Computed values

Within r2SCAN+rVV10, Cl2 Co2 O1 (P-3m1, trigonal) is found to have an enthalpy of formation of -1.0 eV/atom.